DFT results

Crystal	Space group	Method	Volume [Å³/atom]
SrTiNiAs2	I-4m2	r²SCAN	20.3